First-principles data

[rigid-ion Morse (force field)] MgZnGe2O6 (Cm) (remark: doubtful: the cell and its end members may not have kept one structure): mixing energy relative to MgGeO₃ and ZnGeO₃ in the Cm structure = 6.714 meV per atom